Calculated properties

SCAN+rVV10 run on In2Si2O7 in Fd-3m, at 15 GPa finished: electron effective mass m* = 0.32 m₀
r2SCAN+D3(BJ) run on C13H6F3I2N in P212121, at a pressure of 2 GPa finished: electron effective mass m* = 3.57 m₀
GGA-PBEsol run on CdPb4S3Se2 in R3m (remark: doubtful) finished: electron effective mass m* = 0.14 m₀
r²SCAN run on V2SnBaO8 in P-3m1 (remark: doubtful) finished: electron effective mass m* = 3.14 m₀
revTPSS run on AlKSe2 in I4/mcm, -1.2% (001) biaxial strain finished: electron effective mass m* = 0.23 m₀
GGA-PBEsol run on orthorhombic-I zirconia finished: electron effective mass m* = 1.35 m₀
r²SCAN run on TiO2 (titanium dioxide) in P6222 finished: electron effective mass m* = 1.20 m₀ [experimental value: TiO2 (anatase, I41/amd): electron mass 1 m_e (single crystal)]
HSE run on Ga4B3N7 in R3m finished: electron effective mass m* = 0.47 m₀
HSE06+D3 run on C28H30O2S2 in P-1, at a pressure of 2 GPa finished: electron effective mass m* = 1.51 m₀
GGA-PBEsol run on Mg3Cd3S2Se4 in P3m1 finished: electron effective mass m* = 0.15 m₀
rVV10 run on Nb2FeS6 in Cm (remark: doubtful) finished: electron effective mass m* = 0.54 m₀
r²SCAN run on NbCs3O8 in I-42m, using the Rb3NbO8 cell parameters finished: electron effective mass m* = 2.03 m₀
TM run on C14H14N4O6 in P-1, at 4.5 GPa finished: electron effective mass m* = 2.64 m₀
GGA-PBEsol run on Sr5N2Se2 in C2/m, ε_biax = +3% in the (001) plane, all other strains zero finished: electron effective mass m* = 0.21 m₀
r2SCAN+D3(BJ) run on C5H4Br2OS2 in C2/c, at a pressure of 4 GPa (remark: doubtful) finished: electron effective mass m* = 0.86 m₀
HSE run on Al3In2AsP4 in R3m, -0.8% (0001) biaxial strain finished: electron effective mass m* = 0.34 m₀